DFT-r2SCAN predicts that the (010) surface of Ba2Nd2Fe4O11 (Cmmm) (remark: may be polar) has a surface energy σ of 1.07 J m⁻².
DFT-r2SCAN gives the (1 0 -2) surface plane of HfN<sub>6</sub>Ta<sub>3</sub> (#11) a surface energy σ of 1.47 J m⁻².